Computed values

Ba2CaBi2 (Pnma); r2SCAN+rVV10; formation energy per atom -1.16 eV atom⁻¹